Calculated properties

orthorhombic Ge2 In1 Y3 (Pnma) by r²SCAN => spontaneous magnetization 0.032 T, spin polarization at the Fermi level 6 %
Cs2VI5 (Fmm2) by r2SCAN+U+rVV10 => abs(CQ) for V 12.9 MHz, highest ν_NQR(V) 2.63 MHz
Ba2MgCl6 (P21/c) by r2SCAN+rVV10 => mean atoms-in-molecules (AIM) basin volume for Ba 25.9 Å3, mean atoms-in-molecules (AIM) basin volume for Mg 5.4 Å3, mean atoms-in-molecules (AIM) basin volume for Cl 31.5 Å3
Sr2Pt3AgGe4 (P-4m2) by r²SCAN => unscreened Drude plasma energy 4.58 eV, lowest bare plasma energy over all polarisations 2.88 eV, lowest plasmon energy ħω_pl 13.07 eV, LSPR quality factor −ε′/ε″ (λ = 633 nm) 0.80, solar absorptance αs (opaque) 36 %, visible light transmittance of a 10 nm film 39 %
hexagonal Bi1 Cu1 O2 (P63/mmc) by r²SCAN => energy separation between the two highest valence bands 0.50 eV
trigonal As1 Ba1 I6 Rb1 (P312) by r2SCAN+rVV10 => average net Bader charge per Rb atom 0.84 e, average net Bader charge per Ba atom 1.50 e, average net Bader charge per As atom 0.71 e, average net Bader charge per I atom -0.51 e
monoclinic Cu3 O4 Ti1 (P21/c) by r2SCAN+U => C44 24.3 GPa, C55 44.7 GPa, C66 21.3 GPa, C15 -16.0 GPa, C25 -16.5 GPa, C35 -14.3 GPa
rhombohedral As1 Sb1 Se2 Te1 (R3m) by r2SCAN+rVV10 => C11 99.7 GPa, C12 24.7 GPa, C13 19.9 GPa, C33 37.1 GPa, C44 19.1 GPa, C14 -9.8 GPa
orthorhombic B4 Sc1 W3 (Pmm2) by r²SCAN => optical reflectivity R at 450 nm 50 %, optical reflectivity R at 550 nm 55 %, optical reflectivity R at 633 nm 59 %, optical reflectivity R at 650 nm 58 %
tetragonal Hf2 Pt9 V1 (P4/mmm) by r²SCAN => average net Bader charge per Hf atom 2.00 e, average net Bader charge per V atom 1.41 e, average net Bader charge per Pt atom -0.60 e
TaVW2S8 (Pmm2) by r2SCAN+rVV10 => calculated Eg (with SOC) 0.00 eV
tetragonal B1 Ca1 Ru2 Sn2 (P4/mmm) by r²SCAN => Drude plasma energy ħΩ_p 3.28 eV, Fermi-surface rms average of vF 4.78 ×10⁵ m/s, product of resistivity and mean free path 24.0 ×10⁻¹⁶ Ω m², lowest Drude plasma frequency 3.11 eV, largest principal plasma frequency 3.61 eV, product of resistivity and electron mean free path along the most favourable axis 20.4 ×10⁻¹⁶ Ω m²
La3SbN2 (Pmmn) by r2SCAN shifted to the HSE06 gap + SOC => RI (long-wavelength limit) 3.57, optical permittivity ε_opt 12.8, real refractive index (589 nm) 3.75, static electronic birefringence 0.994, Δn at 589 nm 0.263, optical absorption edge at 1 μm⁻¹ (direct transitions only) 0.36 eV
rhombohedral Al1 Au2 La1 (R-3m) by r²SCAN => Drude plasma energy ħΩ_p 5.34 eV, Fermi-surface rms average of vF 5.98 ×10⁵ m/s, product of resistivity and mean free path 11.6 ×10⁻¹⁶ Ω m², lowest Drude plasma frequency 3.52 eV, largest principal plasma frequency 6.05 eV, product of resistivity and electron mean free path along the most favourable axis 9.22 ×10⁻¹⁶ Ω m²
BiInSe3 (R3m) by r2SCAN+rVV10 shifted to the HSE06 gap => calculated absorption onset relative to the band gap 0.24 eV, optical absorption edge at 10 μm⁻¹ (direct transitions only) 2.14 eV, direct absorption coefficient at 589 nm 7.3 per μm, ideal PCE at 0.5 μm absorber thickness (direct transitions only) 26.1 %
NaCrNpO6 (C2/c) by HSE06 => calculated minimum direct band gap 2.32 eV, calculated Eg (with SOC) 2.18 eV
tetragonal Cl2 O5 Sc2 Sr3 (I4/mmm) by r²SCAN => me* in the ab plane 0.57 m_0
triclinic manganic carbonate (Mn2(CO3)3) (P1) by r2SCAN+U => calculated band gap Eg 0.88 eV
monoclinic Ba1 Fe4 O7 Y1 (C2) by r2SCAN+U shifted to the HSE06 gap => RI (long-wavelength limit) 2.13, optical permittivity ε_opt 4.52, real refractive index (589 nm) 2.84, static electronic birefringence 0.272, Δn at 589 nm 1.687, optical absorption edge at 1 μm⁻¹ (direct transitions only) 2.07 eV
monoclinic Am1 Na2 Se3 (C2/m) by HSE06 => calculated band gap in one spin channel 4.19 eV
Zr2Ru12Si7 (P-6) by r²SCAN => mean ε2 over 800–2500 nm (interband only, no Drude term) 46
K2ReCl5F (I4mm) by r2SCAN+rVV10 => absolute value of the spin moment μS at the Re site (SOC included) 1.31 Bohr magnetons
hexagonal La1 Mg1 Pd1 (P-62m) by r²SCAN => optical reflectivity R at 450 nm 44 %, optical reflectivity R at 550 nm 59 %, optical reflectivity R at 633 nm 65 %, optical reflectivity R at 650 nm 66 %
Ce4CmO10 (I4/mmm) by r²SCAN => formation enthalpy -3.58 eV/atom